formula & system & method & remark & result \\
\hline
the reactant complex of the gas-phase protolysis RhCl3 + CH3CH2OH → Rh(CH3CH2O)Cl2 + HCl & singlet & ωB97X-D3(BJ) & - & distance between the Rh and Cl atoms whose bond is broken in the reaction 2.20 Å; Rh-Cl Mayer bond order (bond broken by the reaction) 1.01; distance between the H and O atoms whose bond is broken in the reaction 0.97 Å; H-O Mayer bond order (bond broken by the reaction) 0.92; r_Rh–O (bond formed during the reaction) 2.13 Å; MBO(Rh–O) for the bond formed during the reaction 0.33 \\
gas-phase ligand exchange RhCl3 + Si(CH3)3(N(CH3)2) → Rh(N(CH3)2)Cl2 + SiCl(CH3)3 & - & ωB97X-D3(BJ) & a ground state's spin is unsure & Rh–Cl bond distance (reacting bond, first reactant) 2.16 Å; Mayer bond order of the reacting Rh-Cl bond in the first reactant 1.09; Hirshfeld partial charge on the Rh atom of the first reactant 0.47 e \\